Si dangling bond back-bonded to three O atoms near the SiO2/Si(110) interface, 4.3 Å into the amorphous SiO2 from interface 2, total charge 0, reaction: Si• + HF → Si-F + H by HISS (remark: one path at one site in one model; the released atom ends up bonded, not free; may include a change elsewhere in the stack; not checked against measurements) -> transition-state energy relative to the isolated neutral dangling bond and gas-phase HF 0.76 eV, ΔE of reaction, isolated reactants to isolated products -1.12 eV
O₂Ge-back-bonded Ge dangling bond near the GeO2/Ge(001) interface of model 2, 1.1 Å into the amorphous GeO2 from interface 1, total charge 0, reaction: Ge• + HF → Ge-F + H by RPBE (remark: one path at one site in one model; a route with other bond changes is lower; an end point may not be fully relaxed; more than one step, with one saddle converged; not checked against measurements) -> transition-state energy relative to the isolated neutral dangling bond and gas-phase HF 2.07 eV